DFT results

When a Ba2 Bi2 Sn1(100) slab (Cmc21) (film thickness 4.7 Å) is calculated with HSE, the computed minimum direct band gap is 1.440 eV.
When a carbon substitutional on zinc (CZn) in zinc telluride (P6422) (substituted fraction x = 1/12) is calculated with r²SCAN, the ΔE_sub is 5.7 eV.
We ran HSE on the neutral copper self-interstitial (Cu_i) in Ag1 Cu8 Se6 (R-3) (calculated in a cell of 30 atoms) and found that its D(E) averaged from about 0.4 eV below to about 0.4 eV above E_F is 0.371 states/eV per atom.
We ran r²SCAN+rVV10 on Au3 Cu1 Hf2 (P4mm) and found that its computed band gap is 0.0 eV.